formula  space group  theory  result
rhombohedral Na2LiTlCl6  No. 146  r²SCAN+rVV10 shifted to the HSE06 gap  direct optical absorption onset E_onset at 1 μm⁻¹ 3.88 eV; calculated absorption threshold measured from the band-gap energy 0.05 eV; direct optical absorption onset E_onset at 10 μm⁻¹ 4.03 eV; α_direct at λ = 589 nm 0.00 per μm; theoretical maximum power conversion efficiency of a 0.5 μm thick solar cell from direct absorption 0.1 %
hexagonal YRhBi  No. 189  r2SCAN  shear elastic modulus 44.4 GPa; Young's modulus of elasticity 117 GPa; Poisson's ratio σ 0.31; ρ 9.97 g cm⁻³; K 104 GPa; A^U 0.11
Ca2IrCuAl  Imm2  r2SCAN  volume per atom 20.7 Å3/atom
triclinic LiAg2IBr6  No. 1  r²SCAN+rVV10  absolute value of the nuclear quadrupole coupling constant of iodine 2450 MHz; highest pure quadrupole resonance frequency of iodine 733 MHz